DFT results

With DFT (PBEsol), we obtain for Co2Ge2STe3 in R3m, rhombohedral (constrained to the Sn2Ge2STe3 lattice) a min. optical phonon freq. at Γ (imag. as negative) of 24.13 cm^-1. Calculations on ZrTiO4Br4 in C2 with HSE06+D3(BJ) yield a computed minimum vertical band gap of 3.299 eV and a hole effective mass mh* harmonically averaged over directions of 1.255 m0. With DFT-LDA, we obtain for SnMgSi2Sb4 in I-4, tetragonal (remark: doubtful: it relaxed to a cell whose proportions differ from the given one's by over 8%) a density of states within about 0.2 eV of the Fermi energy of 0.303 states/eV per atom. With MVS, we obtain for AuGeAs2 in C2/m, monoclinic ((010) plane strained biaxially by -0.75%) a density of states within about 0.2 eV of the Fermi energy of 0.277 states/eV per atom and an average electron speed at the Fermi level of 9.548 10⁵ m/s.